DFT results

Compound, Space group, Case, Method, Remark, Result
barium dioxide, "C2/m, monoclinic", -, AFQMC, -, cohesive energy (E_coh) 4.572 eV/atom
ordered Ga0.4Al0.6P, "R3m, rhombohedral", -, GFN1-xTB (tight binding), -, mean atomic volume 21.8 Å^3/atom
ordered Sc0.2Ga0.8N, "I-4m2, tetragonal", -, MS-PBEl, -, electron band mass 0.19 m0
TiNb2Mo3, Cmm2, +2.4% biaxial strain in the (100) plane, DFT-PBEsol, -, mean atomic volume 16.6 Å^3/atom
Cd2Zn3S2Se3, "R3m, rhombohedral", (11-20) plane strained biaxially by +1%, DFT-HSE06, -, theoretical minimum direct band gap 1.645 eV; E_strain 1.615 meV per atom; mean in-plane stress (negative in compression) 1.071 GPa
YPdP, "P6_3/mmc, hexagonal", "under biaxial strain of +3% in the (0001) plane, other dimensions fixed", DFT (LDA), "doubtful: the average over energy may be far from the value at the Fermi level itself, and can even change the other way", DOS near EF (about ±0.2 eV) 0.362 states/eV per atom
Ag2Ga2SSe3, "C2, monoclinic", -, DFT-PBEsol, without LO-TO splitting, top zone-centre optical mode 331 1/cm
Cu4SnGeS6, "Cm, monoclinic", (100) plane strained biaxially by +3%, DFT-r2SCAN, without LO-TO splitting, top zone-centre optical mode 349 1/cm